Calculated properties

r2SCAN run on Sc6SnGeS4 (C2/m), -2% uniaxial strain along [010] finished: unit-cell parameter a = 20.19 angstrom, b-axis lattice constant = 3.655 angstrom, cell length c = 6.612 angstrom, density = 4.227 g/cm³, mean nearest-neighbour distance = 2.632 angstrom, shortest bond length from Ge to its first coordination sphere = 2.705 angstrom
r2SCAN run on RhAl3 (#194) finished: unit-cell parameter a = 4.254 angstrom, cell length c = 7.739 angstrom, density = 5.035 g/cm³, mean nearest-neighbour distance = 2.501 angstrom
r2SCAN run on NaFeP (#129) finished: unit-cell parameter a = 3.767 angstrom, cell length c = 6.635 angstrom, density = 3.873 g/cm³, mean nearest-neighbour distance = 2.439 angstrom, shortest bond length from Na to its first coordination sphere = 2.917 angstrom, distance from sodium to the furthest atom in its first coordination sphere = 3.767 angstrom
r2SCAN run on Au6InSb (#25) finished: unit-cell parameter a = 4.950 angstrom, b-axis lattice constant = 5.980 angstrom, cell length c = 5.112 angstrom, density = 15.56 g/cm³, mean nearest-neighbour distance = 2.915 angstrom, shortest bond length from Sb to its first coordination sphere = 2.900 angstrom
PBEsol run on Fe3CoPt2Ni2 (#47) finished: unit-cell parameter a = 3.654 angstrom, b-axis lattice constant = 3.672 angstrom, cell length c = 7.170 angstrom, density = 12.67 g/cm³, mean nearest-neighbour distance = 2.551 angstrom
HSE06 run on AcInOS2 (#129) finished: unit-cell parameter a = 4.133 angstrom, cell length c = 13.04 angstrom, density = 6.293 g/cm³, mean nearest-neighbour distance = 2.411 angstrom
r2SCAN run on NiAl3 (nickel trialuminide) (#47) finished: unit-cell parameter a = 2.783 angstrom, b-axis lattice constant = 3.628 angstrom, cell length c = 5.445 angstrom, density = 4.217 g/cm³, mean nearest-neighbour distance = 2.609 angstrom, shortest bond length from Ni to its first coordination sphere = 2.619 angstrom [measured: NiAl3 (Pnma): density = 4 g/cm³]
HSE06 run on Li2Au2SeS (#12), +0.5% biaxial strain parallel to (010) (remark: doubtful: two programs disagree under PBEsol) finished: unit-cell parameter a = 10.67 angstrom, b-axis lattice constant = 4.604 angstrom, cell length c = 11.76 angstrom
r2SCAN run on MgHg7S4Se4 (#156), -1.2% biaxial strain parallel to (11-20) finished: unit-cell parameter a = 4.241 angstrom, cell length c = 27.58 angstrom, density = 7.146 g/cm³, mean nearest-neighbour distance = 2.582 angstrom, shortest bond length from Se to its first coordination sphere = 2.578 angstrom, distance from selenium to the furthest atom in its first coordination sphere = 2.687 angstrom
r2SCAN run on Mn2NiMoO6 (#146), P = 2 GPa (remark: doubtful) finished: unit-cell parameter a = 5.029 angstrom, cell length c = 14.00 angstrom, density = 5.859 g/cm³, mean nearest-neighbour distance = 1.957 angstrom, shortest bond length from O to its first coordination sphere = 1.906 angstrom, distance from oxygen to the furthest atom in its first coordination sphere = 2.179 angstrom
r2SCAN run on V4Mn (I4/m) finished: unit-cell parameter a = 6.595 angstrom, cell length c = 2.889 angstrom, density = 6.837 g/cm³, mean nearest-neighbour distance = 2.486 angstrom
HSE06+D3 run on C10H8N2S2 (#14), P = 2 GPa finished: unit-cell parameter a = 8.068 angstrom, b-axis lattice constant = 6.307 angstrom, cell length c = 9.086 angstrom, density = 1.722 g/cm³, mean nearest-neighbour distance = 1.234 angstrom, shortest bond length from S to its first coordination sphere = 1.714 angstrom
PBEsol run on L12 Ni3Fe (#221) finished: unit-cell parameter a = 3.487 angstrom, density = 9.086 g/cm³, mean nearest-neighbour distance = 2.465 angstrom [measured: a = 3.55 Å (cP4)]
r2SCAN run on InSe (indium monoselenide) (#139) finished: unit-cell parameter a = 4.174 angstrom, cell length c = 11.51 angstrom, density = 6.419 g/cm³, mean nearest-neighbour distance = 2.648 angstrom, shortest bond length from In to its first coordination sphere = 2.648 angstrom, distance from indium to the furthest atom in its first coordination sphere = 2.965 angstrom [measured: InSe (rhombohedral, R3m): density = 5.59 g/cm³]
PBEsol run on CaCoSb2 (#129) finished: unit-cell parameter a = 4.262 angstrom, cell length c = 9.840 angstrom, density = 6.364 g/cm³, mean nearest-neighbour distance = 2.805 angstrom, shortest bond length from Sb to its first coordination sphere = 2.501 angstrom, distance from antimony to the furthest atom in its first coordination sphere = 3.300 angstrom
r2SCAN run on Mo3GeSi5 (#107), +2% biaxial strain parallel to (110) finished: unit-cell parameter a = 3.245 angstrom, cell length c = 24.14 angstrom, density = 6.546 g/cm³, mean nearest-neighbour distance = 2.609 angstrom, shortest bond length from Mo to its first coordination sphere = 2.603 angstrom, distance from molybdenum to the furthest atom in its first coordination sphere = 2.846 angstrom